Calculated properties

When the gas-phase reaction Al(C2H5)3 → Al(C2H5) + CH3CH2CH2CH3 is calculated with r²SCAN+rVV10//PBE0-D3(BJ) (remark: not checked against measurements), the reaction enthalpy at 298 K is 138.9 kJ/mol.